Simulation summary

| formula | theory | theoretical Eg (direct) [eV] | expt. |
|---|---|---|---|
| α-Rh2O3 | PBE0 | 3.50 | Rh2O3 (III, Pbca): band gap 1.2 eV |
| cubic vacancy-ordered double perovskite Rb2TeI6 | HSEsol | 2.13 | - |